ZrSn3Se8 [P-3m1], two-dimensional crystal, layer number N = 1 by PET-OMAD-S+D3(BJ) (machine-learned potential) → cleavage energy 0.59 J/m^2
BiIn2SbTe6 [Cm], two-dimensional crystal, layer number N = 1 by PET-MAD-S 1.6+D3(BJ) (machine-learned potential) → cleavage energy 0.35 J/m^2
CuSn3O4 [I4mm], two-dimensional crystal, layer number N = 1 by rev-vdW-DF2 → cleavage energy 0.32 J/m^2
GaTe [R3m], sheet, 2 layers by PET-OMat-S+D3(BJ) (machine-learned potential) → cleavage energy 0.31 J/m^2